First-principles data

According to GAM, Sr2RuZnO6 (space group No. 87) has a density of states within about 0.4 eV of the Fermi level of 0.342 states/eV per atom, a spin polarisation near the Fermi level of 88.04 % and a largest spin moment on one atom of 1.381 μB.